HSE06 gives a Li–Ca defect pair (Li_i–Ca_Ga) in β-gallium(III) oxide (charge +1, spin 1/2, on the Ga site with 6 O at a mean 2.00 Å, about C1 symmetry, nucleus: Ga with 4 O at 1.80 to 1.91 Å, 1.91 Å from the atom with the most spin) a ⁶⁹Ga quadrupole coupling constant of 36.5 MHz, an asymmetry parameter η of 0.32, a spin density integrated over the atom's Voronoi cell of -0.005 electrons, a l = 0 projected spin population in the atom's PAW sphere of -0.004 electrons, a PAW-sphere p spin population of the atom of -0.009 electrons and an integrated d spin density inside the atomic PAW sphere of 0.005 electrons. ωB97X-D3(BJ) gives gaseous WBrCl4 a μ_tot of 0.28 D. PBEsol on HSE06 geometries predicts that Sr incorporated on the Zr sublattice in monoclinic zirconium dioxide (charge -1, spin 1/2, about C1 symmetry, nucleus: Zr with 7 O at 2.03 to 2.32 Å, 3.92 Å from the atom with the most spin) (remark: this charge is never the stable one; the isotropic part is numerically unsure by about 3 MHz; the isotropic part lacks core polarization) has an a_iso(⁹¹Zr) of -4.64 MHz. r2SCAN+rVV10 gives the etch step (*Si)2(*SiCl)SiCl → the surface without it + SiCl2(g) (SiCl2 leaving, with its neighbour's Cl; doped with P; P in place of a subsurface Si, two bonds from the site) on silicon (100) surface in the 2×1 reconstruction with one chlorine atom at each end of every dimer (A_cell = 1.18 nm²) (remark: this method missed its lab check on desorption; a state is metallic, and so sensitive to the k-mesh; for the first to leave a perfect terrace; for very heavy doping, and the dopant's effect is uncertain by about 0.1 eV) a reaction energy for infinitely separated products of 4.89 eV.